Calculated properties

Task: estimate the DFT-HSE06 result for N on O's site near the interface of amorphous HfO2 on amorphous SiO2 (1.3 Å into the amorphous HfO2 from interface 1, at a site bonded to 3 Hf) (remark: one site in one model; a metastable level; includes a wider rearrangement of the stack; not converged with the cell's size; this method missed its lab check; includes rebonding).
Answer: vertical defect level above the valence band edge of amorphous HfO2, charge state 0 to +1 -0.18 eV, Franck-Condon shift in the final state of the 0 → +1 charge transition 2.25 eV and configuration-coordinate difference ΔQ between the +1 and 0 charge states 24.8 amu^½ Å